Calculations on a slab model of the antipolar orthorhombic Pbca HfO2 (100) surface (free-standing, 6 cation layers) (indexed with a = 10.0 Å, b = 5.2 Å, c = 5.0 Å, coverage of 4 H2O per 26 Å² on each surface) with one-shot HSE06 on r2SCAN+rVV10 orbitals and geometries (remark: the same calculation in r2SCAN+rVV10 missed its lab check; the bare film is only metastable) yield an integral adsorption energy per H2O, starting from the uncovered film (negative for exothermic uptake) of -1.061 eV.